Calculated properties

r2SCAN run on YRhSe₃ (space group #63) finished: calculated E_g = 0.0 eV
HSE06 run on Sr(HF)₂(HF₂)F (space group #64) finished: calculated E_g = 9.6 eV
r2SCAN+rVV10 run on Cs₃Pd₂Ge₂Br (space group #63) finished: atomic volume = 36 Å³ per atom
r2SCAN+rVV10 run on ScTaS₄ (space group #13) finished: atomic volume = 21 Å³ per atom
r2SCAN+rVV10 run on KNaAs2H4 (space group C2/c) finished: calculated minimum direct band gap = 2.57 eV
r2SCAN run on LiTbMnN2 (space group P3m1) (remark: 4f moments left out) finished: largest atomic magnetic moment = 3.70 Bohr magnetons, saturation magnetization = 0.00 T, ferromagnetic stabilization energy relative to the lowest competing magnetic order = -271 meV per magnetic atom
r2SCAN+rVV10, an upper bound run on Ag₂InS₂I (space group #119) finished: energy barrier for polarization reversal = 0.0 meV/atom
r2SCAN run on Y₄B₅F₄ (space group #38) finished: ΔH_f = -2.2 eV/atom